Crystal	Case	Theory	Remark	log₁₀ of the reaction probability per gas-surface collision at 300 °C, without blocking by the layer
(CH3)3CNH2* → CH3C(CH2)(CH3)NH2* + H* on acac-precovered Mo(110) (2.3 acac/nm²)	1.75 nm² cell, acac: acetylacetonate	harmonic transition-state theory on RPBE//rev-vdW-DF2	the layer has a lower arrangement that the search missed; any barrier to entering the layer is left out; may be too fast, as any rise to the separated fragments isn't counted	-19.9
reaction Ru(EtCp)(dmpd)* → Ru(CH3C(CH2)CHC(CH2)CH2)(EtCp)* + H* on Ru(10-15) precovered with 5.9 CO per nm²	1.69 nm² cell, dmpd: 2,4-dimethylpentadienyl	harmonic transition-state theory on RPBE//rev-vdW-DF2	any barrier to entering the layer is left out; may be too fast, as any rise to the separated fragments isn't counted	-13.7